## trigonal BiAlWO₆ (P3)
r²SCAN results
calculated direct gap Eg^dir: 2.84 eV

## rhombohedral AuScO₂ (R3̄m)
HSE results
calculated direct gap Eg^dir: 2.95 eV
calculated band gap including spin-orbit coupling: 2.69 eV
volumetric mass density: 8.23 g/cm³
energy above the lowest-energy combination of other phases: 18 meV per atom

## rhombohedral K₂LuScS₄ (R3̄m)
HSE results
calculated direct gap Eg^dir: 3.71 eV
volumetric mass density: 3.69 g/cm³
energy above the lowest-energy combination of other phases: 6 meV per atom

## triclinic Hg₃HfCl₆ (P1̄)
HSE06+D3 results
calculated direct gap Eg^dir: 2.86 eV
volumetric mass density: 6.29 g/cm³
energy above the lowest-energy combination of other phases: 13 meV per atom

## monoclinic InAlS₃ (Cc)
HSE06+D3 results
calculated direct gap Eg^dir: 3.19 eV
volumetric mass density: 3.47 g/cm³
energy above the lowest-energy combination of other phases: 67 meV per atom

## PO2 (Cc)
HSE results
calculated direct gap Eg^dir: 6.87 eV
volumetric mass density: 2.34 g/cm³
energy above the lowest-energy combination of other phases: 31 meV per atom
experiment: PO2 (phase not stated): density 2.54 g/cm³ (294 K, orthorhombic)

## monoclinic InSe
HSE results
calculated direct gap Eg^dir: 1.87 eV
experiment: InSe (rhombohedral, R3m): smallest direct gap 1.35 eV

## LaLuSe3 (Cmcm)
r2SCAN+rVV10 results
calculated direct gap Eg^dir: 1.25 eV

## monoclinic Sr₂(CO₃)(SeO₃) (Pm)
HSE results
calculated direct gap Eg^dir: 6.05 eV

## UO2Br2 (Cmmm)
HSE results
calculated direct gap Eg^dir: 3.13 eV

## Li2CuNbSe4 (P-42m)
HSE results
calculated direct gap Eg^dir: 2.91 eV

## skutterudite Rh₂Ge₃S₃
HSE results
calculated direct gap Eg^dir: 1.38 eV